Calculated properties

Li4CaN2 in I41/amd, No. 141
functional: HSEsol
calculated band gap E_g: 2.29 eV

L11 NiCu(11-20) surface, film 7.4 angstroms in thickness
functional: GGA-PBEsol
remark: doubtful
magnetization M: 0.16 Bohr magnetons per atom

A15 Mo3Pt
functional: EAM (force field)
bulk elastic modulus: 260 GPa

CoCrCl6, sheet
functional: vdW-DF2
largest atomic spin magnetic moment: 2.973 μ_B

HfNbS4 in P-3m1, Ta substituting for Nb, 1 in 4
functional: r2SCAN+rVV10
remark: doubtful: it includes the strain energy of another functional's geometry
substitution energy: -0.14 eV

Al2InGaSe4, atomically thin sheet
functional: HSE
remark: doubtful: it includes the strain energy of another functional's geometry
mixing energy relative to isostructural In3GaSe4 and Al3GaSe4 sheets: -8.431 meV atom⁻¹

GeSi3C3Sn in P3m1, No. 156, N substitutional on C (next to 4 Si), with 8.33% nitrogen
functional: GGA-PBE
density of states within about 0.4 eV of the Fermi energy: 0.161 states/eV per atom

SnSi2Ge3 in Cm, No. 8
functional: GGA-PBEsol
mean atomic volume: 23.4 Å^3/atom

GaAlSb2(11-20) surface in R3m, No. 160, film 4.3 angstroms in thickness
functional: GGA-PBE
remark: doubtful: it includes the strain energy of another functional's geometry
surface energy: 0.43 J m-2

Sr2RuPbO6 in C2/m, No. 12
functional: DFT-LDA
calculated band gap E_g: 0.00 eV

HfZrC2 in R-3m, No. 166
functional: GGA-PBEsol
mean atomic volume: 12.5 Å^3/atom

Al3NPAs(11-20) surface in P3m1, No. 156, film 5.5 angstroms in thickness
functional: WC
remark: doubtful: it includes the strain energy of another functional's geometry
surface energy: 0.65 J m-2

YB2, thin (11-20)-oriented layer, about 10 Å thick, with aluminum in place of the outermost yttrium
functional: DFT-LDA
work function φ: 5.20 eV

Hf2TiN3(001) surface in Immm, No. 71, film 4.7 angstroms in thickness
functional: GGA-PBE
surface energy: 2.87 J m-2

cubic InN(110) surface, film 8.8 angstroms in thickness
functional: optB88-vdW
EA: 4.84 eV
measured: InN (P63mc): electron affinity = 5.8 eV (approximate)

alpha-NaFeO2-type SrHfN2(11-20) surface, film 8.2 angstroms in thickness
functional: DFT-LDA
calculated band gap E_g: 0.39 eV

InAlPAs in Pm, No. 6, neutral P vacancy (site 1 of 3), calculated in a cell of 24 atoms
functional: GGA-PBEsol
remark: doubtful: the moment doesn't fit the electron count, so bands are partly filled on this k-mesh
net spin magnetization integrated over the cell: 0.630 μ_B
largest atomic spin magnetic moment: 0.041 μ_B

AgAu3As4O12 in C2, No. 5
functional: GGA-PBE
mean Ag–neighbor distance (2 nearest neighbors): 2.217 angstrom
mean Au–neighbor distance (2 nearest neighbors): 2.021 angstrom

Co in Fm-3m, (110) surface, 9.8 Å film
functional: GGA-PBE
remark: doubtful
surface energy: 2.91 J m-2
measured: Co (Fm-3m): mean surface energy = 2.282 J/m² (high temperature, near melting point)

NbP in I41md, No. 109
functional: GGA-PBEsol
mean atomic volume: 15.6 Å^3/atom

HfZr2TiO8 in Amm2, No. 38
functional: GGA-PBE
remark: doubtful
m_h* (harmonic average over directions): 1.679 m_e

ZrMoSi(110) surface in Fmmm, No. 69, film 6.6 angstroms in thickness
functional: GGA-PBE
density of states within about 0.2 eV of the Fermi energy: 1.124 states/eV per atom

CoNi3GeSi3 in Imm2, No. 44
functional: GGA-PBEsol
remark: doubtful: the cell and its end members may not have kept one structure
mixing enthalpy with respect to Amm2 Ni4GeSi3 and Amm2 Co4GeSi3: -29.23 meV atom⁻¹

21R-SiC, B substitutional on C (site 5 of 7), with 4.76% boron
functional: PBE+D3
remark: doubtful
net spin magnetization integrated over the cell: 0.000 μ_B
largest atomic spin magnetic moment: 0.000 μ_B